Calculations on a neutral titanium vacancy in TiRhAs (space group Pnma, orthorhombic) (at the Ti-rich extreme) with r²SCAN yield a defect formation enthalpy ΔHf of 2.70 eV.

Calculations on silicon incorporated on the gallium sublattice in BiGaIr2S6 (space group P2_1/m, monoclinic) with HSE yield a (1+/0) defect level above the top of the valence band of 1.60 eV and a (1+/0) defect level below the bottom of the conduction band of 0.05 eV.

Calculations on PdTe2 (space group Cmc21) with HSE yield a theoretical monolayer energy gap of 0.44 eV.

Calculations on a (102) slab of BaMnSbF (space group P4/nmm, tetragonal) (outermost layer MnF, subsurface Sb) with r²SCAN+rVV10 yield a local magnetic moment of the topmost Mn atoms of 4.22 μB.

Calculations on a (10-11) slab of VFe4AlSi2 (space group R-3m, rhombohedral) (outermost layer a half layer of Al, subsurface Fe) with r²SCAN yield a mean of the two principal surface stresses (tension positive) of 2.8 N/m.

With r²SCAN with HSE06 band edges, we obtain for the selenium self-interstitial in Zn5TeSe4 (space group I-4m2, tetragonal) an emission FWHM at room temperature for electron capture in charge state +1 of 0.31 eV.

With r²SCAN with HSE06 band edges, we obtain for antisite zinc on the gallium sublattice in ZnGa2SiAs4 (space group I-42m, tetragonal) a (0/1−) defect level above the top of the valence band of 0.02 eV and a (0/1−) defect level below the bottom of the conduction band of 1.66 eV.

With r²SCAN+rVV10, we obtain for a (100) slab of SbF5 (space group C2/c, monoclinic) (outermost layer F, subsurface F and SbF, from the bulk band edges) an E_vac − E_VBM of 11.01 eV.

With HSE, we obtain for a disordered solid solution of CdxGe1−xTe (x = 0.629) (space group F-43m, cubic) (remark: The cell didn't keep the structure that is given, since its atoms moved up to 1.2 Å from their sites and it was strained by 14%, so its values are those of a distorted form) a theoretical E_gap of 1.41 eV.

Calculations on a titanium vacancy in Pb3ZrTi2O9 (space group Pmm2, orthorhombic) with r²SCAN with HSE06 band edges yield a no. of unpaired electrons for defect charge +1 of 1, a no. of unpaired electrons for defect charge 0 of 2 and a no. of unpaired electrons for defect charge -4 of 0.00.

Calculations on V on Lu's site in scheelite-type LuVO4 (space group I41/a) with r²SCAN with HSE06 band edges (remark: further charges may be stable) yield a (2+/1+) defect level above the top of the valence band of 1.46 eV, a (2+/1+) defect level below the bottom of the conduction band of 2.72 eV, a (1+/0) defect level above the top of the valence band of 2.03 eV, a (1+/0) defect level below the bottom of the conduction band of 2.15 eV, a (0/1−) defect level above the top of the valence band of 3.28 eV and a (0/1−) defect level below the bottom of the conduction band of 0.90 eV.

With RPA+ on r²SCAN's orbitals, we obtain for Ge migration by the interstitial mechanism in SiC (4H, charge +2) (remark: this method missed its lab check) a migration barrier in the (0 0 1) plane of 2.07 eV.

With r²SCAN with HSE06 band edges, we obtain for a magnesium vacancy in MgSiAsP (space group Cc, monoclinic) (remark: further charges may be stable) an emission linewidth at room temperature for hole capture by the -2 charge state of 0.22 eV.

Calculations on a (011) slab of NaTbP2S6 (space group P-1, triclinic) (outermost layer S, subsurface Na) with r²SCAN (remark: 4f levels left out) yield a theoretical surface bandgap Eg of 2.92 eV.

Calculations on the (0001) surface of Ti2Se3 (space group R-3) (ending in half a plane of Ti over 3 Se) with r²SCAN yield a local magnetic moment of the topmost Ti atoms of 0.13 μB.

Calculations on a (10-11) slab of Te (space group R-3, rhombohedral) (outermost layer Te, subsurface Te, Te, Te and Te) with r²SCAN+rVV10 yield a γ_surf of 0.23 J m-2.

With r²SCAN with HSE06 band edges, we obtain for antisite gallium on the selenium sublattice in chalcopyrite AgGaSe2 (at the chemical potential limit most favorable to the defect) (remark: further charges may be stable) a formation energy with the Fermi level at midgap of 2.33 eV.

Calculations on the (010) surface of Y5HfN6 (space group C2/m) (ending in Y2N2 over YHfN2) with r²SCAN yield a γ_surf of 2.16 J m-2.

With r²SCAN with HSE06 band edges, we obtain for the sulfur self-interstitial in AgBS2 (space group R3c, rhombohedral) (at the chemical potential limit most favorable to the defect) (remark: further charges may be stable) a formation energy with the Fermi level at midgap of 0.92 eV.

Calculations on hafnium incorporated on the silicon sublattice in β-Si3N4 with r²SCAN yield a (0/1−) defect level above the top of the valence band of 4.09 eV.

With r²SCAN with HSE06 band edges, we obtain for carbon incorporated on the phosphorus sublattice in SrCa4P8 (space group C2/m, monoclinic) (Wyckoff position 4i (0.45, 0, 0.34)) a no. of unpaired electrons for defect charge +3 of 0.00, a no. of unpaired electrons for defect charge +2 of 1, a no. of unpaired electrons for defect charge +1 of 0.00, a no. of unpaired electrons for defect charge 0 of 1 and a no. of unpaired electrons for defect charge -1 of 0.00.

Calculations on the (001) surface of UAsP (space group P4/nmm) (ending in P over U) with r²SCAN yield a local magnetic moment of the topmost U atoms of 1.94 μB.

With r²SCAN, we obtain for the (111) surface of Cu2TiAl (space group Fm-3m) (ending in half a plane of Cu over Ti and, on the other side, ending in half a plane of Cu over Al) an average surface formation energy of 2.10 J m-2 and a half the trace of the mean surface stress tensor (tensile positive) of 1.8 N/m.

With r²SCAN with HSE06 band edges, we obtain for Zr vacancy in MgZrN2 (space group R-3m) (in the growth that favours it most) a formation energy with the Fermi level at midgap of 6.43 eV.